DFT results

DFT-r2SCAN gives a sheet of InSc3SeTe5 a heat of formation of -1.05 eV atom⁻¹.
revPBE predicts that TaTiMoP$_3$ in #156 (remark: doubtful: it includes the strain energy of another functional's geometry) has a heat of formation of -0.86 eV atom⁻¹.